Simulation summary

EAM (force field) predicts that tetragonal MoPt$_{12}$W$_2$ [I4/m] has an elastic constant C44 of 57.62 GPa, a highest zone-centre vibration of the computed cell of 163.7 cm⁻¹, an energy of mixing from MoPt4 and WPt4 in the I4/m structure of -0.614 meV/atom, a Poisson's ratio (Hill average) of 0.415, a longitudinal speed of sound in a polycrystal of 3.759 km/s and a transverse speed of sound in a polycrystal of 1.435 km/s.
SevenNet-0 (machine-learned potential) gives Ba2Pd6AlSb [R-3m] an elastic constant C44 of 18.48 GPa, a Poisson's ratio (Hill average) of 0.380, a longitudinal speed of sound in a polycrystal of 3.763 km/s, a transverse speed of sound in a polycrystal of 1.655 km/s and an elastic Debye temperature of 192.9 K.
GGA-PBEsol gives cubic AlCuIrTi [F$\bar{4}$3m] an elastic constant C44 of 108.3 GPa and a Poisson's ratio (Hill average) of 0.366.
MACE-MPA-0 (machine-learned potential) gives rhombohedral Bi$_2$Cs$_3$K$_2$Li [R$\bar{3}$m] an elastic constant C44 of 3.94 GPa, a highest zone-centre vibration of the computed cell of 401.0 cm⁻¹, a Poisson's ratio (Hill average) of 0.291, a longitudinal speed of sound in a polycrystal of 2.140 km/s, a transverse speed of sound in a polycrystal of 1.162 km/s and an elastic Debye temperature of 109.0 K.
PET-OMat-S (machine-learned potential) gives Ca2Au3Zn6 [P-62m] an elastic constant C44 of 18.51 GPa, a Poisson's ratio (Hill average) of 0.385, a longitudinal speed of sound in a polycrystal of 3.016 km/s, a transverse speed of sound in a polycrystal of 1.304 km/s and an elastic Debye temperature of 161.4 K.
PET-OMat-S (machine-learned potential) predicts that tetragonal AlFe$_2$Ti$_3$ [P4/mmm] has an elastic constant C44 of 63.33 GPa, a Poisson's ratio (Hill average) of 0.345, a longitudinal speed of sound in a polycrystal of 6.029 km/s, a transverse speed of sound in a polycrystal of 2.931 km/s and an elastic Debye temperature of 406.6 K.
PET-OMat-S (machine-learned potential) gives tetragonal Ag$_4$S$_5$Te [I4/m] an elastic constant C44 of 18.15 GPa, a highest zone-centre vibration of the computed cell of 237.0 cm⁻¹, a Poisson's ratio (Hill average) of 0.367, a longitudinal speed of sound in a polycrystal of 3.645 km/s, a transverse speed of sound in a polycrystal of 1.673 km/s and an elastic Debye temperature of 207.7 K.
PET-OMAD-S (machine-learned potential) gives rhombohedral Al$_2$Au$_4$CuMg [R$\bar{3}$m] an elastic constant C44 of 20.27 GPa, a Poisson's ratio (Hill average) of 0.413, a longitudinal speed of sound in a polycrystal of 3.491 km/s, a transverse speed of sound in a polycrystal of 1.345 km/s and an elastic Debye temperature of 181.5 K.